BiB₄N₄ [R3̄m] / r2SCAN+rVV10 / volume 13.9 Å³/atom